formula  system  method  remark  result
amorphous form of In<sub>2</sub>O<sub>3</sub>  O atom (bonded to 4 In; to 3 In without the defect; 3.82 Å from the defect) at interstitial H (charge -1; as a hydroxyl; nearest metals In at 2.5 Å, In at 2.6 Å, In at 2.8 Å, In at 2.9 Å and In at 3.3 Å)  r2SCAN  such values missed their lab check; a learned potential made the glass; it may ionize in a larger cell; metals trap two of the electrons, and in HSE06 such forms are almost never as stable as charge +1  quadrupole coupling C_Q of ¹⁷O 3.02 MHz; field-gradient asymmetry η 0.41
single Pt atom adsorbed on the Au(111) surface at a biaxial tensile strain of 3%  -  transition-state theory on r2SCAN+rVV10  not checked against measurements  rate per path of hopping in the easiest direction (25 °C) 3.6e+08 s⁻¹; rate per path of hopping in the easiest direction (100 °C) 2.1e+09 s⁻¹; rate per path of hopping in the easiest direction (250 °C) 1.6e+10 s⁻¹; rate per path of hopping in the easiest direction (400 °C) 4.9e+10 s⁻¹
cubic diamond (carbon)  silver at a substitutional site (Ag<sub>C</sub>), charge 0, spin 3/2, about Td symmetry, nucleus: C with 4 C at 1.54 to 1.56 Å, 2.96 Å from the atom with the most spin, mean of 12 alike  HSE06  -  isotropic ¹³C hyperfine coupling a 3.66 MHz; axial ¹³C hyperfine coupling b (A∥ = a + 2b) -0.41 MHz; net spin on the atom (in its Voronoi cell) 0.015 electrons; net s spin on the atom (in its PAW sphere) 0.002 electrons; net p spin on the atom (in its PAW sphere) 0.010 electrons
gas-phase abstraction Si(CH3)3(N(CH3)2) + Cl → Si(CH2)(CH3)2(N(CH3)2) + HCl  -  transition-state theory with Eckart tunneling on PBE0-D3(BJ)//ωB97X-D3(BJ)  overstated, as the saddle lies below the reactants  log10 of the rate constant in cm³ molecule⁻¹ s⁻¹ (100 °C, high-pressure limit) -9.4; log10 of the rate constant in cm³ molecule⁻¹ s⁻¹ (200 °C, high-pressure limit) -9.3; log10 of the rate constant in cm³ molecule⁻¹ s⁻¹ (300 °C, high-pressure limit) -9.3; log10 of the rate constant in cm³ molecule⁻¹ s⁻¹ (400 °C, high-pressure limit) -9.4
rhombohedral perovskite lanthanum aluminium oxide  indium replacing aluminum (In<sub>Al</sub>)  r2SCAN with HSE06 band edges + a polaron self-interaction correction  such peaks were too low in GaN  emission peak if radiative (electron capture at charge +1) 3.78 eV
ferroelectric orthorhombic hafnium(IV) oxide  zirconium–lanthanum complex (Zr<sub>Hf</sub>–La<sub>Hf</sub>), charge 0, spin 1/2, about C1 symmetry, nucleus: Zr with 7 O at 1.98 to 2.31 Å, part of the defect, 3.69 Å from the atom with the most spin  HSE06  a lower, rearranged state exists; the isotropic part is numerically unsure by about 3 MHz; the electron may be partly the host's own; the isotropic part lacks core polarization  principal ⁹¹Zr hyperfine value (smallest in size) 0.02 MHz; principal ⁹¹Zr hyperfine value (middle in size) 0.20 MHz; principal ⁹¹Zr hyperfine value (largest in size) 0.34 MHz
transition state of the gas-phase ligand exchange Ir(acac)(CO)2 + TiCl4 → IrCl(CO)2 + Ti(acac)Cl3  singlet path, step 2 of 2; acac: acetylacetonate  ωB97X-D3(BJ)  -  magnitude of the imaginary frequency 80 cm-1; Ir-Cl distance (additional bond between the two reactants) 2.68 Å; Ir-Cl Mayer bond order (additional bond between the two reactants) 0.26; total Hirshfeld charge on the first reactant's atoms 0.23 e
Si<sub>52</sub>N<sub>56</sub>H<sub>16</sub> supercell representing Si-rich amorphous SiN:H with 13 at% H  one H2 molecule, at one cell's bottleneck, in a ring of 6 Si and 4 N atoms, centred 1.81 Å from the nearest atom of the undisturbed glass, closest contact H to N 1.81 Å, at the transition state  r2SCAN+rVV10  the glass is a bond-switching model  harmonic wavenumber of the guest with the glass held still (highest mode) 4050 cm-1; harmonic wavenumber of the guest with the glass held still (2nd highest mode) 1070 cm-1; harmonic wavenumber of the guest with the glass held still (3rd highest mode) 680 cm-1; harmonic wavenumber of the guest with the glass held still (4th highest mode) 630 cm-1; harmonic wavenumber of the guest with the glass held still (5th highest mode) 330 cm-1
near-interfacial V_O defect with one S atom added, a-La<sub>2</sub>O<sub>3</sub> on a-SiO<sub>2</sub>  z = 0.5 Å into amorphous La<sub>2</sub>O<sub>3</sub>, with z = 0 at interface 1  HSE06  one site in one model; its depth differs with its charge  net spin moment (charge state -1) 1 μB; length of the S atom's shortest bond, to La (charge state -1) 2.831 Å; intrinsic atomic orbital (IAO) charge of the S atom (charge state -1) -0.65 e; largest Hirshfeld spin of one atom, on Si (charge state -1) 0.66 μB
reaction Rh(cyclo[CCHCHCHCH])(CO)2* → Rh(CO)2* + cyclo[CCHCHCHCH]* on Si-terminated MnP-type RhSi(011) (axes b < a < c)  -  harmonic transition-state theory on optB88-vdW//rev-vdW-DF2  the same calculation in rev-vdW-DF2 missed its lab check on barriers; an adsorbate's ring lies on the surface, and has nearly left its metal  log10 of the forward rate constant in s⁻¹ (200 °C) 7.0; log10 of the forward rate constant in s⁻¹ (300 °C) 8.1; log10 of the forward rate constant in s⁻¹ (400 °C) 8.8
a-InZnO (In:Zn = 2:1)  Zn atom (bonded to 4 O; 2.65 Å from the defect) at interstitial H (charge -1; as a hydroxyl; nearest metals Zn at 2.3 Å, Zn at 2.4 Å, Zn at 2.7 Å, In at 2.7 Å and In at 3.0 Å)  r2SCAN  not checked against measurements; a learned potential made the glass; it may ionize in a larger cell; metals trap two of the electrons, and in HSE06 such forms are almost never as stable as charge +1; without the cell's charged background, about 0.2 eV higher per unit of positive charge; with the core hole its sign may differ  initial-state Zn 1s binding-energy shift (relative to its element's mean in the defect-free film) 0.69 eV; initial-state Zn 1s binding-energy shift (relative to the same atom without the defect) 0.28 eV
•O≡Hf3 center near the interface of a-HfO<sub>2</sub> with single-layer MoS<sub>2</sub>  1.4 Å into the amorphous HfO2 from interface 2, total charge 0, reaction: O-H → bare O + H on a nearby anion  r2SCAN+rVV10  one path at one site in one model; only H's modes are counted; not checked against measurements  zero-point correction to the forward barrier (with hydrogen) -0.117 eV; zero-point correction to the forward barrier (with deuterium) -0.083 eV; zero-point correction to the reverse barrier (with hydrogen) -0.129 eV; zero-point correction to the reverse barrier (with deuterium) -0.091 eV; zero-point correction to the reaction energy (with hydrogen) 0.012 eV; zero-point correction to the reaction energy (with deuterium) 0.009 eV